Computed values

Within r²SCAN, substitutional C on the O site (C(O)) in β-Ga2O3 (O site with CN = 4, q = -2, Cs defect geometry) is found to have an average C–Ga bond length over 2 bonds to the defect C of 1.892 Å and a total spin magnetic moment of 0 μB.